## rutile tin dioxide, point defect Mg(Sn), defect charge -1, spin magnetic moment 1 μ_B
r2SCAN results
distance from Mg to O (the 2 nearest O): 2.06 Å
distance from Mg to O (the 3rd to 6th nearest O): 2.08 Å

## baddeleyite-type hafnia, point defect Mg(Hf), defect charge +1, spin magnetic moment 1 μ_B
HSE06 results
distance from Mg to O (the 7th nearest O): 2.43 Å
stretching force constant between Mg and O (the 7th nearest O): 0.1 eV/Å²